(10-10) surface of α-quartz SiO<sub>2</sub> bearing 7.6 vicinal silanols per nm², band of the bend of OH bonded to Si (one mode per cell) at the reacting site before the step O-H* + SiMe3(NMe2) → O-SiMe3* + HNMe2, computational cell 1.3 nm² in area by rev-vdW-DF2 (remark: not checked against measurements) → infrared intensity (per cell, field normal to the surface) 17 km/mol
NH<sub>2</sub>/NH-terminated β-Si<sub>3</sub>N<sub>4</sub>(0001) (6.0 NH<sub>2</sub> nm⁻², 6.0 NH nm⁻²), band of the twist of NH2 bonded to two Si (mixed with the Mo-N stretch of N bonded to Mo and Si; one mode per cell) at the reacting site after the step N-H* + MoF6 → N-MoF5* + HF, computational cell 1.5 nm² in area by PBEsol (remark: not checked against measurements; other bonds also changed, which the equation doesn't show; the product may have lower forms) → infrared intensity (per cell, field normal to the surface) 22 km/mol
aminated monoclinic HfO<sub>2</sub>(001) with surface densities of 3.8 bridging NH<sub>2</sub>/nm² and 3.8 bridging OH/nm², band of the Mo-O stretch of O bonded to Mo (one mode per cell) at the reacting site after the step N-H* + MoO2Cl2 → N-MoO2Cl* + HCl, computational cell 1.1 nm² in area by rev-vdW-DF2 (remark: not checked against measurements; the product may have lower forms) → infrared intensity (per cell, field normal to the surface) 69 km/mol
Si(100)-(2×1), with one H on each dimer atom, band of the C-C stretch of CH3 bonded to C (mixed with the rock of CH3 bonded to C; the highest in wavenumber of 3 such; one mode per cell) at the reacting site after the step Si-H* + Hf(NEtMe)4 → Si-Hf(NEtMe)3* + HNEtMe, 1.2 nm² cell by PBEsol (remark: not checked against measurements; the product may have lower forms) → infrared intensity (per cell, field normal to the surface) 1.1 km/mol
Ge(100)-2×1 saturated with one SH and one H per dimer (SH groups aligned on one side of the row), band of the Ge-S stretch of SH bonded to Ge (mixed with the Ge-S stretch of S bonded to Ge and Si; 2 modes per cell) at the reacting site after the step S-H* + SiMe3(NMe2) → S-SiMe3* + HNMe2, computational cell 1.3 nm² in area by r2SCAN+rVV10 (remark: not checked against measurements; the product may have lower forms) → infrared intensity (per cell, field normal to the surface) 10 km/mol
Si0.5Ge0.5(100)-(2×1), with one H on each dimer atom, band of the bend of SiH bonded to three Ge (2 modes per cell) at the reacting site before the step Si-H* + SiMe3(NMe2) → Si-SiMe3* + HNMe2, 1.2 nm² cell by r2SCAN+rVV10 (remark: not checked against measurements; one random arrangement of the alloy) → infrared intensity (per cell, field normal to the surface) 0.3 km/mol
hydroxylated (0001) surface of α-Al<sub>2</sub>O<sub>3</sub> at a bridging OH coverage of 15.3 nm⁻², band of the bend of OH bonded to two Al (the 2nd highest in wavenumber of 4 such; 2 modes per cell) at the reacting site after the step O-H* + MoF6 → O-MoF5* + HF, computational cell 1.4 nm² in area by r2SCAN+rVV10 (remark: not checked against measurements; the product may have lower forms) → infrared intensity (per cell, field normal to the surface) 13 km/mol
clean Cu(111), band of the bend of CH bonded to two C and Ru (mixed with the C-C stretch of CH bonded to two C and Ru; the 3rd highest in wavenumber of 6 such; 2 modes per cell) at the reacting site after the step RuCp2 → Ru(C5H5)* + C5H5*, computational cell 0.9 nm² in area by rev-vdW-DF2 (remark: not checked against measurements; the product may have lower forms) → infrared intensity (per cell, field normal to the surface) 0.2 km/mol
(NH<sub>2</sub> + H)/AlN(10-10) at full coverage (one NH<sub>2</sub> atop each surface Al, one H atop each surface N), band of the Al-N stretch of NH bonded to Al and Mo (mixed with the Mo-N stretch of NH bonded to Al and Mo; one mode per cell) at the reacting site after the step N-H* + MoO2Cl2 → N-MoO2Cl* + HCl, computational cell 0.9 nm² in area by rev-vdW-DF2 (remark: not checked against measurements; the product may have lower forms) → infrared intensity (per cell, field normal to the surface) 61 km/mol
clean Ru(0001), band of the torsion of CH3 bonded to three Ru (one mode per cell) at the reacting site after the step GaMe3 → GaMe2* + Me*, computational cell 1.0 nm² in area by rev-vdW-DF2 (remark: not checked against measurements; the product may have lower forms) → infrared intensity (per cell, field normal to the surface) 0.0 km/mol
Ir(111) with a (2×2) O adlayer at quarter-monolayer coverage in fcc hollows, band of the C-C stretch of CH bonded to two C and Ru (mixed with the bend of CH bonded to two C and Ru; C-C stretch of CH2 bonded to two C; the highest in wavenumber of 4 such; one mode per cell) at the reacting site after the step Ru(EtCp)2 → C14H17Ru* + H* (Ru(EtCp)2 dissociates at a C-H bond of an ethyl's CH3), computational cell 1.0 nm² in area by rev-vdW-DF2 (remark: not checked against measurements; the product may have lower forms) → infrared intensity (per cell, field normal to the surface) 0.4 km/mol
bare GaAs(110), band of the As-Si stretch of Si bonded to As and three C (one mode per cell) at the reacting site after the step SiMe3(NMe2) → SiMe3* + NMe2*, 1.4 nm² cell by rev-vdW-DF2 (remark: not checked against measurements; the product may have lower forms) → infrared intensity (per cell, field normal to the surface) 7.5 km/mol